PdNiAgIn2 in P3m1 | r2SCAN | density of electronic states g(E) within roughly 0.4 eV on either side of the Fermi level 0.485 states/eV per atom
YMoN3 in Cmcm, S substituting for N (3-fold site), 16.7% S | r2SCAN | lattice constant a 3.399 Å | unit-cell parameter b 15.65 Å | lattice constant c 5.962 Å | average of the 2 shortest interatomic distances from the doping site 2.379 Å | volume change per atom 17.15 %